crystal, symmetry, functional, maximal altermagnetic spin-splitting energy [eV], average altermagnetic (AM) splitting of opposite-spin bands [eV], E(lowest non-altermagnetic order) − E(lowest altermagnetic order) [meV per magnetic atom]
FeIrSbO₆, "P4̄2₁m, #113", r2SCAN, 0.40, 0.075, 7.1